CsNiGe₄As₆Te₁₈ (#164) was studied in r2SCAN+rVV10, where its bulk modulus K equals 10 GPa.

NbCu₄In₅ (#123) was studied in r²SCAN, where its bulk modulus K equals 94 GPa.